DFT results

formula & space group & system & functional & remark & γ$_{surf}$ [J m-2] \\
\hline
MoNi$_2$Zn(110) surface & P4/mmm & thickness t = 11.1 Å & DFT (PBEsol) & - & 2.5 \\
Ag$_4$Sn$_2$Se$_5$(10$\bar{1}$1) surface & R$\bar{3}$m & thickness t = 3.6 Å & BLYP & doubtful: it includes the strain energy of another functional's geometry & 0.1 \\
MnFe$_3$Ni$_2$(001) surface & C2/m & thickness t = 5.2 Å & DFT (r2SCAN) & doubtful: it includes the strain energy of another functional's geometry & 1.8 \\
GaAlNSb(010) surface & Cc & thickness t = 7.5 Å & DFT (PBEsol) & - & 0.7 \\
CaIrNiP$_2$(100) surface & I$\bar{4}$m2 & thickness t = 5.9 Å & DFT (r2SCAN) & - & 1.1 \\
Mg$_2$Pd$_3$Zn(110) surface & P4/mmm & thickness t = 6.3 Å & hybrid DFT (HSE06) & doubtful: it includes the strain energy of another functional's geometry & 1.2 \\
TaFeRhZn(110) surface & F$\bar{4}$3m & thickness t = 8.5 Å & MACE-MPA-0 (machine-learned potential) & - & 2.1 \\
GdCuIn(10$\bar{1}$0) surface & P$\bar{6}$2m & thickness t = 19.2 Å & MACE-MPA-0 (machine-learned potential) & - & 1.1 \\
BaSrCuGe(11$\bar{2}$0) surface & R3m & thickness t = 10.8 Å & hybrid DFT (HSE06) & doubtful: it includes the strain energy of another functional's geometry & 0.5 \\
Ca$_3$PtAl$_3$Sn$_2$(10$\bar{1}$0) surface & P$\bar{6}$2m & thickness t = 12.5 Å & DFT (LDA) & doubtful: it includes the strain energy of another functional's geometry & 1.0 \\
Li2ZrF6 & P-31m & (11-20) surface, 10.0 Å film & DFT (PBEsol) & - & 0.6 \\
Ti$_6$PtTe$_2$(10$\bar{1}$0) surface & P$\bar{6}$2m & thickness t = 18.7 Å & HISS & doubtful: it includes the strain energy of another functional's geometry & 1.5 \\
ScRuCoP$_2$(100) surface & I$\bar{4}$m2 & thickness t = 3.8 Å & hybrid DFT (HSE06) & doubtful: it includes the strain energy of another functional's geometry & 1.9 \\
K$_2$PtH$_4$(100) surface & P4$_2$/mnm & thickness t = 8.3 Å & PET-MAD-S 1.6+D3(BJ) (machine-learned potential) & - & 0.3 \\
LaTi$_2$Ga$_4$(100) surface & I4/mmm & thickness t = 6.8 Å & HISS & doubtful: it includes the strain energy of another functional's geometry & 1.5 \\
NiCu$_2$Al$_3$(110) surface & P4/mmm & thickness t = 10.4 Å & r2SCAN+rVV10 & - & 1.5 \\
CuHg$_2$InSe$_4$(010) surface & Cm & thickness t = 6.3 Å & DFT (r2SCAN) & - & 0.3 \\
BaPdAg$_2$Ga$_4$(10$\bar{1}$0) surface & R$\bar{3}$m & thickness t = 5.1 Å & DFT (PBEsol) & - & 0.8 \\
Rb$_2$TeAt$_6$(101) surface & I4/m & thickness t = 6.7 Å & PET-MAD-S 1.6+D3(BJ) (machine-learned potential) & doubtful & 0.1 \\
SrPdAgSi$_2$(100) surface & I$\bar{4}$m2 & thickness t = 8.7 Å & DFT (LDA) & doubtful: it includes the strain energy of another functional's geometry & 1.2 \\
ordered Cd$_{0.8}$Zn$_{0.2}$Se(11$\bar{2}$0) surface & R3m & thickness t = 4.2 Å & PET-OMat-S (machine-learned potential) & - & 0.2 \\
Ti$_5$WZn$_2$(100) surface & I4/mmm & thickness t = 11.3 Å & DFT (PBEsol) & - & 2.1 \\
IrCo5Al6 & Cmmm & (010) surface, 6.1 Å film & DFT (r2SCAN) & - & 2.5 \\
Zr4Zn3Al & P4/mmm & (110) surface, 10.8 Å film & DFT (PBEsol) & - & 1.8 \\